{"compound": "Hf3N (hafnium nitride)", "space_group": "No. 167", "method": "DFT-r2SCAN", "width of the hyperbolic range of photon energy [eV]": 0.00, "chroma C*": 1, "lightness L*": 75, "redness a*": -1, "yellowness b*": 1, "least plasma energy over polarisations [eV]": 2.55}
{"compound": "Sc3CoSi2 (scandium cobalt silicide)", "space_group": "No. 62", "method": "DFT-r2SCAN", "width of the hyperbolic range of photon energy [eV]": 0.00, "chroma C*": 3, "lightness L*": 75.3, "redness a*": 0.00, "yellowness b*": 3, "least plasma energy over polarisations [eV]": 1.22}
{"compound": "intermetallic TiCoGa5", "space_group": "No. 123", "method": "DFT-r2SCAN", "width of the hyperbolic range of photon energy [eV]": 0.00, "chroma C*": 2, "lightness L*": 75.5, "redness a*": 0.00, "yellowness b*": -2, "least plasma energy over polarisations [eV]": 3.62}
{"compound": "ZrTi3N (zirconium titanium nitride)", "space_group": "No. 221", "method": "DFT-r2SCAN", "width of the hyperbolic range of photon energy [eV]": 0.00, "chroma C*": 4, "lightness L*": 78, "redness a*": 1, "yellowness b*": -3, "least plasma energy over polarisations [eV]": 4.08}